At the LDA level, AgNbS3 (space group No. 11) shows a DOS near EF (about ±0.2 eV) of 0.100 states/eV per atom.

At the SevenNet-l3i5+D3(BJ) (machine-learned potential) level, CsCuIrCl6 (space group No. 149) (remark: without LO-TO splitting) shows a highest-frequency Γ mode without LO–TO splitting of 324 cm^-1.

According to HSE06, Au2CdSiTe4 (space group No. 121) has a calculated minimum direct energy gap of 0.367 eV and a hole effective mass (harmonic mean over directions) of 0.098 mₑ.

At the r2SCAN level, BaSrIn2P2 (space group No. 164) (cell parameters taken from BaSrAg2P2) shows a calculated VBM–CBM gap of 0.00 eV.

According to rVV10, C2H8ZnN2O4Te2 (space group No. 14) (at 8 GPa) (remark: doubtful) has an effective mass of electrons of 1.02 mₑ.

At the r2SCAN level, rutile VO2 (space group P42/mnm) (+1.5% shear strain between [001] and [100]) shows a DOS near EF (about ±0.2 eV) of 0.458 states/eV per atom, a spin polarisation of the electronic states near the Fermi level of 100 %, a highest spin moment of any atom of 0.957 μ_B, a strain energy of 0.902 meV per atom and a stress in shear of 1.954 GPa.

At the DSH level, cyclohexasulfur (sulfur) (+2.25% biaxial strain parallel to (0001)) shows a calculated minimum direct energy gap of 4.439 eV.

At the r²SCAN+rVV10 level, SiP4Se7 (space group No. 164) shows a ρ of 4.704 g/cm³, an average distance from each atom to its closest neighbor of 2.565 Å, a cell length a of 3.655 Å, a unit cell dimension c of 21.51 Å and a mean P-site bond distance (CN = 6) of 2.614 Å.

According to SevenNet-0 (machine-learned potential), tungsten triselenide (space group No. 113) (remark: doubtful: it includes the strain energy of another functional's geometry) has a formation enthalpy of 0.22 eV/atom.

According to PBEsol, Na3Mn2BiO6 (space group C2) (+1.5% biaxial strain in the (001) plane) has a net spin moment of 0.00 μ_B/atom.

At the SevenNet-l3i5 (machine-learned potential) level, Ba2Cu2CoO2Se2 (space group No. 139) shows a cell volume per atom of 18.8 A^3/atom.

At the r²SCAN+rVV10 level, Ba2ZrPbO6 (space group No. 12) (remark: doubtful) shows a hole effective mass (harmonic mean over directions) of 1.927 mₑ.

At the r2SCAN level, Cu2Ag7 (space group No. 162) (at 12 GPa) shows a cell length a of 4.791 Å, a unit cell dimension c of 6.690 Å, a ρ of 11.02 g/cm³, an average distance from each atom to its closest neighbor of 2.693 Å, a shortest center-to-vertex distance in the Ag coordination polyhedron of 2.691 Å and a distance from Ag to its farthest first-shell neighbor of 2.847 Å.

According to M06-SX, tantalum disulfide (space group No. 166) (at 4 GPa) has a DOS near EF (about ±0.2 eV) of 0.321 states/eV per atom and a ⟨vF⟩ of 7.892 10⁵ m/s.

According to HSE12s, MnBPb (space group P21/m) (spins parallel) has a DOS near EF (about ±0.4 eV) of 0.315 states/eV per atom, a spin polarisation of the electronic states near the Fermi level of -5.77 % and a highest spin moment of any atom of 3.668 μ_B.

At the BLYP level, Ca2Ni6GaC (space group No. 166) shows a calculated VBM–CBM gap of 0.00 eV.

At the SOGGA level, Hf5C4O (space group No. 166) shows a DOS near EF (about ±0.2 eV) of 0.271 states/eV per atom.

According to PET-OMat-S (machine-learned potential), Al5AgSeS7 (space group No. 160) has an elastic constant C44 of 26.59 GPa, a ν (Hill average) of 0.326, a polycrystalline P-wave velocity of 5.945 km s⁻¹, a transverse sound velocity vt of the polycrystalline aggregate of 3.021 km s⁻¹ and a Debye temperature from elastic wave velocities of 376.0 K.

At the rev-vdW-DF2 level, zirconium molybdate (space group No. 164) shows a formation enthalpy of -2.53 eV/atom.

When unstrained Bi2Te3 (R-3m) is measured, the smallest direct gap is 0.18 eV. At the r2SCAN level, bismuth telluride (space group No. 43) (-2% biaxial strain parallel to (100)) shows a calculated minimum direct energy gap of 0.434 eV.

According to HSE06, Au4TeSeS6 (space group No. 1) has a calculated VBM–CBM gap of 1.71 eV.

According to HSE06, NaCa2Fe2N3 (space group No. 9) has a calculated minimum direct energy gap of 1.869 eV and a highest spin moment of any atom of 3.025 μ_B.

According to r2SCAN, ZrVCu2Ga4 (space group No. 99) (+3% strain along the [100] axis, no transverse cell relaxation) has an average distance from each atom to its closest neighbor of 2.613 Å, a shortest center-to-vertex distance in the V coordination polyhedron of 2.629 Å and a distance from V to its farthest first-shell neighbor of 2.839 Å.

At the SevenNet-0 (machine-learned potential) level, neptunium tetrafluoride (space group No. 141) (remark: doubtful: it relaxed to a cell whose proportions differ from the given one's by over 8%) shows an elastic constant C44 of 7.24 GPa, a ν (Hill average) of 0.338, a polycrystalline P-wave velocity of 2.730 km s⁻¹, a transverse sound velocity vt of the polycrystalline aggregate of 1.350 km s⁻¹ and a Debye temperature from elastic wave velocities of 181.8 K.